- Zr₂W₃Al intermetallic in Amm2: DFT-r2SCAN E_form -0.2 eV/atom
- fcc Pt(110)/cubic InSb(110) stack: r2SCAN+rVV10 d_min (film–substrate) 2.53 angstrom, interface dipole potential step ΔV 1.07 eV
- cubic MgS(100)/orthorhombic AlInN₂(010) [wurtzite (10-10)] stack: r2SCAN+rVV10 work of separation W_sep 1.09 J/m^2, d_min (film–substrate) 2.13 angstrom, interface dipole potential step ΔV 0.0370 eV
- Hf₅ZnB₈ (hafnium zinc boride) in Pmma: DFT-r2SCAN incompressibility 214 GPa